Simulation summary

Crystal; Symmetry; Case; Method; Substitution energy [eV]
ScCu5; P6/mmm; Ag substituting for Cu (6-fold site), 1 in 30; PBEsol; 0.44